First-principles data

Formula; Symmetry; Case; Functional; Remark; Result
triclinic C14H8Ag2N8; P-1, no. 2; holes in the valence band; r²SCAN+SOC; -; "maximum power factor per unit relaxation time (PF/τ) at 300 K 12 ×10¹⁰ W/(m K² s); maximum power factor per unit relaxation time (PF/τ) at 600 K 17 ×10¹⁰ W/(m K² s); maximum power factor per unit relaxation time (PF/τ) at 900 K 18 ×10¹⁰ W/(m K² s)"
orthorhombic BiAlO3; Pcca, no. 54; holes in the valence band; HSE06+SOC; -; "maximum power factor per unit relaxation time (PF/τ) at 300 K 13 ×10¹⁰ W/(m K² s); maximum power factor per unit relaxation time (PF/τ) at 600 K 30 ×10¹⁰ W/(m K² s); maximum power factor per unit relaxation time (PF/τ) at 900 K 42 ×10¹⁰ W/(m K² s)"
tetragonal AgCuZnGeTe4; I-4, no. 82; holes in the valence band; r²SCAN+SOC; The undoped crystal's own electrons and holes change the coefficient by 10 μV/K or more up to 10²⁰ per cm³ at 300 K, up to 10²⁰ at 600 K and up to 10²⁰ at 900 K, and the second set's often at heavier doping and lower temperature too. Those values, of which some even have their sign reversed, hang on the overlap, and on giving electrons and holes the same relaxation time. r2SCAN can close a real gap. HSE06 gives these bands a gap of 0.19 eV; maximum PF/τ at 900 K with a Seebeck coefficient of at least 100 μV/K in magnitude 32 ×10¹⁰ W/(m K² s)
orthorhombic Ag2SnSeS2; Cmc21, no. 36; holes in the valence band; HSE06+SOC; -; "maximum power factor per unit relaxation time (PF/τ) at 300 K 13 ×10¹⁰ W/(m K² s); maximum power factor per unit relaxation time (PF/τ) at 600 K 32 ×10¹⁰ W/(m K² s); maximum power factor per unit relaxation time (PF/τ) at 900 K 47 ×10¹⁰ W/(m K² s)"
Bi2ZnO4; C2/m; electrons; r²SCAN+SOC; -; maximum PF/τ at 900 K with a Seebeck coefficient of at least 100 μV/K in magnitude 27 ×10¹⁰ W/(m K² s)
MgCdSe2; Cm; electrons; r²SCAN+SOC; -; "maximum power factor per unit relaxation time (PF/τ) at 300 K 1.7 ×10¹⁰ W/(m K² s); maximum power factor per unit relaxation time (PF/τ) at 600 K 4.6 ×10¹⁰ W/(m K² s); maximum power factor per unit relaxation time (PF/τ) at 900 K 8.2 ×10¹⁰ W/(m K² s)"
triclinic CaSn2O5; P-1, no. 2; holes in the valence band; HSE06+SOC; -; "maximum power factor per unit relaxation time (PF/τ) at 300 K 17 ×10¹⁰ W/(m K² s); maximum power factor per unit relaxation time (PF/τ) at 600 K 20 ×10¹⁰ W/(m K² s); maximum power factor per unit relaxation time (PF/τ) at 900 K 19 ×10¹⁰ W/(m K² s)"
triclinic palladium hexafluoroantimonate; P-1, no. 2; holes in the valence band; HSE06+SOC; The holes are so heavy that they may hop rather than move in bands, which the calculation assumes; "maximum power factor per unit relaxation time (PF/τ) at 300 K 5.0 ×10¹⁰ W/(m K² s); maximum power factor per unit relaxation time (PF/τ) at 600 K 3.4 ×10¹⁰ W/(m K² s); maximum power factor per unit relaxation time (PF/τ) at 900 K 2.4 ×10¹⁰ W/(m K² s)"